Simulation summary

The (100) surface of NbPd [C2/m] (9.1 Å film) was studied in r2SCAN, where its DOS within ~0.2 eV of EF equals 0.937 states/eV per atom.
Within PBEsol+DMFT, a neutral Hf vacancy (site 3 of 3) in Hf5N6Ti [P2/m] (24-atom cell) is found to have a long-time d-shell moment in the paramagnet (maximum over sites) of 0.119 μB and a maximum equal-time d-shell moment of 1.412 μB.
Within HSE06, a (001) film of Ga2Ni2Sr (about 9 Å thick (on the ordered crystal's own axes), with Rh for the outermost Ni) (remark: doubtful) is found to have a DOS within ~0.2 eV of EF of 0.463 states/eV per atom.
The (11-20) surface of As2Be2LiNa [P-3m1] (5.7 Å film) was studied in PET-OMAD-S+D3(BJ) (machine-learned potential), where its surface energy per unit area equals 1.03 J/m^2.
Within PBEsol, the (100) surface of CsCuNa2S2 [I4/mmm] (9.9 Å film) is found to have an electron affinity of 2.13 eV.
The (110) surface of GeMg2O4 [Pbam] (8.9 Å film) was studied in HSE06, where its electron affinity equals 2.88 eV.
The (100) surface of InRh3 [Pmmn] (9.0 Å film) was studied in PBEsol, where its surface energy per unit area equals 1.70 J/m^2.
Co2NiV [R-3m] was studied in PBEsol, where its net magnetization equals 0.15 μB per atom.